First-principles data

formula; space group; case; lab value; theory; ΔEf [eV atom⁻¹]
Pd4GeSb; Pnma; -; -; r²SCAN; -0.5
VS3; P-1; non-spin-polarized; -; r²SCAN+rVV10; -0.7
InNbO4; P2/c; -; -; HSE; -2.3
La5Ir2; C2/c; -; -; r²SCAN; -0.6
YO(OH); P21/m; -; -; r²SCAN; -2.9
Ag16Zn8TiSi7O32; P1; -; -; r²SCANh; -1.6
6R-TaS2; R3m; -; TaS2 (phase not stated): formation enthalpy -84.6 kcal/mol (298 K); r²SCAN+rVV10; -1.2
stannite Cu2ZnSiS4; I-42m; -; -; r²SCAN; -0.7
Hg2Cd3SeS4; I-4m2; -; -; HSEsol; -0.6
La4Zn3O9; P2_1/c; -; -; r²SCAN; -2.9
ThTiSi3; P6_3/mmc; -; -; r²SCAN; -0.7
TiTaSb; I4/mmm; -; -; r²SCAN; -0.2
Mn2Sn; C2/m; -; -; r²SCAN; 0.0
MnSb2O4; P42/mbc; -; -; r²SCAN+U; -1.7
Co3Pd2; I4/mmm; -; -; r²SCAN; 0.0
Cs8CaMg3(SeO4)8·24H2O; P-1; -; -; r²SCAN; -1.3
Ba7CrTi20O36; P1; -; -; r²SCAN+U; -3.0
Ba7SnNb16O48; Fmm2; -; -; r²SCANh; -3.0
TaRh6In5; Cmmm; -; -; r²SCAN; -0.5
Hf7WO16; P1; -; -; r²SCAN; -3.5
ordered HgTe0.5S0.5; R3m; -; -; r²SCAN+rVV10; -0.1
Cs4KLiGa2F12; R-3m; -; -; r²SCAN+rVV10; -3.1
ZnSiAsP; Cc; non-spin-polarized; -; r²SCAN; -0.3
Sn3Mo15Se19; P21/m; -; -; r²SCAN; -0.6